Simulation summary

When MgNi8 [#139] is calculated with MACE-MPA-0 (machine-learned potential), the lowest Γ-point phonon frequency excluding acoustic modes (imaginary reported as negative) is 139.1 1/cm.

We ran MEAM (force field) on Ti7Ni [I4/mmm] (remark: doubtful: it relaxed to a cell whose proportions differ from the given one's by over 8%) and found that its lowest Γ-point phonon frequency excluding acoustic modes (imaginary reported as negative) is 34.87 1/cm.

We ran SevenNet-0 (machine-learned potential) on TiMoInC [P63mc] and found that its lowest Γ-point phonon frequency excluding acoustic modes (imaginary reported as negative) is 53.47 1/cm.

We ran r2SCAN+D3(BJ) on Ga2TeSe [P63mc] (-0.8% biaxial strain in the (0001) plane) and found that its lowest Γ-point phonon frequency excluding acoustic modes (imaginary reported as negative) is 17.13 1/cm.

We ran SevenNet-l3i5 (machine-learned potential) on YLu2As3 [I4/mmm] and found that its lowest Γ-point phonon frequency excluding acoustic modes (imaginary reported as negative) is 55.07 1/cm.

We ran DFT-LDA on CdSn3S4 [#221] and found that its lowest Γ-point phonon frequency excluding acoustic modes (imaginary reported as negative) is 47.07 1/cm.

When IrLiCsCl6 [#149] is calculated with MACE-MPA-0 (machine-learned potential), the lowest Γ-point phonon frequency excluding acoustic modes (imaginary reported as negative) is 36.37 1/cm.

We ran MACE-MPA-0 (machine-learned potential) on TiW5N6 [#156] and found that its lowest Γ-point phonon frequency excluding acoustic modes (imaginary reported as negative) is 30.74 1/cm.

When ZrLi2Rb2Se4 [#21] is calculated with r2SCAN meta-GGA, the lowest Γ-point phonon frequency excluding acoustic modes (imaginary reported as negative) is 29.64 1/cm.

We ran SevenNet-l3i5 (machine-learned potential) on ZnAl2S2TeSe [P1] and found that its lowest Γ-point phonon frequency excluding acoustic modes (imaginary reported as negative) is 76.59 1/cm.

When C4H12I4N2 [#2] (P = 8 GPa) is calculated with r2SCAN meta-GGA, the lowest Γ-point phonon frequency excluding acoustic modes (imaginary reported as negative) is 56.23 1/cm, the one-third of the trace of the high-frequency dielectric tensor is 5.328 and the static refractive index n(0) averaged over directions is 2.308.

We ran DFT (PBEsol) on RhSrRbF6 [#216] and found that its lowest Γ-point phonon frequency excluding acoustic modes (imaginary reported as negative) is -108.0 1/cm, its one-third of the trace of the high-frequency dielectric tensor is 2.651, its static refractive index n(0) averaged over directions is 1.628 and its linear birefringence (e-ray index minus o-ray index) is 0.000.

When Al2Rh4FeCd [#123] is calculated with DFT (PBEsol), the lowest Γ-point phonon frequency excluding acoustic modes (imaginary reported as negative) is 112.4 1/cm.

We ran rVV10 on C28H10F8Se4 [#14] and found that its lowest Γ-point phonon frequency excluding acoustic modes (imaginary reported as negative) is 13.66 1/cm.

We ran MACE-MPA-0 (machine-learned potential) on NbLaSr2O6 [#12] and found that its lowest Γ-point phonon frequency excluding acoustic modes (imaginary reported as negative) is -29.88 1/cm.

When NiAgAl2 [Fm-3m] is calculated with HSE06 hybrid DFT, the lowest Γ-point phonon frequency excluding acoustic modes (imaginary reported as negative) is 112.0 1/cm.

When BeCd3SeTe3 [#156] is calculated with PET-OMat-S (machine-learned potential), the lowest Γ-point phonon frequency excluding acoustic modes (imaginary reported as negative) is 23.70 1/cm.

We ran PET-OMat-S (machine-learned potential) on Al2Ga3As4Sb [#8] and found that its lowest Γ-point phonon frequency excluding acoustic modes (imaginary reported as negative) is 56.08 1/cm.

When Fe5Co6Pb [Immm] is calculated with MACE-MPA-0 (machine-learned potential), the lowest Γ-point phonon frequency excluding acoustic modes (imaginary reported as negative) is 85.09 1/cm.

When HfGe7N8O4 [#44] is calculated with MACE-MPA-0 (machine-learned potential), the lowest Γ-point phonon frequency excluding acoustic modes (imaginary reported as negative) is 83.75 1/cm.

When Hf2GeSiO8 [#115] (under biaxial strain of +1% in the (001) plane) is calculated with DFT (PBEsol), the lowest Γ-point phonon frequency excluding acoustic modes (imaginary reported as negative) is -92.89 1/cm, the one-third of the trace of the high-frequency dielectric tensor is 4.058, the static refractive index n(0) averaged over directions is 2.014 and the linear birefringence (e-ray index minus o-ray index) is 0.021.

When Sn2Ta2NiCo6 [#156] is calculated with MACE-MPA-0 (machine-learned potential), the lowest Γ-point phonon frequency excluding acoustic modes (imaginary reported as negative) is 50.33 1/cm.

When CSe2 (carbon diselenide) [#136] (P = 1 GPa) is calculated with rVV10, the lowest Γ-point phonon frequency excluding acoustic modes (imaginary reported as negative) is 41.61 1/cm.

We ran PET-OMat-S (machine-learned potential) on Cu3DyB2 [#191] and found that its lowest Γ-point phonon frequency excluding acoustic modes (imaginary reported as negative) is 73.16 1/cm.

When Sc2InGaO6 [R3] is calculated with MACE-MPA-0 (machine-learned potential), the lowest Γ-point phonon frequency excluding acoustic modes (imaginary reported as negative) is 143.1 1/cm.

We ran r2SCAN+D3(BJ) on C6H10N22O4 [#2] (P = 1.5 GPa) and found that its lowest Γ-point phonon frequency excluding acoustic modes (imaginary reported as negative) is 59.13 1/cm.

We ran MACE-MPA-0 (machine-learned potential) on Pd2Rh2Co [#139] and found that its lowest Γ-point phonon frequency excluding acoustic modes (imaginary reported as negative) is 95.86 1/cm.

When CdCu2GeS3Te [#8] is calculated with MACE-MPA-0 (machine-learned potential), the lowest Γ-point phonon frequency excluding acoustic modes (imaginary reported as negative) is 50.28 1/cm.

When TiBa2GeO6 [#123] is calculated with SevenNet-0 (machine-learned potential), the lowest Γ-point phonon frequency excluding acoustic modes (imaginary reported as negative) is -241.8 1/cm.

When C4H14Br2CoN2O6 [#14] (constrained to the C4H14Cl2CoN2O6 lattice) is calculated with PET-OMat-S (machine-learned potential), the lowest Γ-point phonon frequency excluding acoustic modes (imaginary reported as negative) is 30.72 1/cm.

We ran DFT (PBEsol) on SiO2 [Fd-3m] and found that its lowest Γ-point phonon frequency excluding acoustic modes (imaginary reported as negative) is -85.85 1/cm, its one-third of the trace of the high-frequency dielectric tensor is 2.082, its static refractive index n(0) averaged over directions is 1.443 and its linear birefringence (e-ray index minus o-ray index) is 0.000. In experiments on SiO2 (Fd-3m), the refractive index is 1.466 (high-temperature cristobalite (cubic), at 589 nm, high-temperature form). In experiments on SiO2 (amorphous), the electronic permittivity is 2.25. In experiments on SiO2 (phase not stated), the size of the birefringence is 0.009.

When RuAs4 [#20] is calculated with DFT (PBEsol), the lowest Γ-point phonon frequency excluding acoustic modes (imaginary reported as negative) is 94.66 1/cm.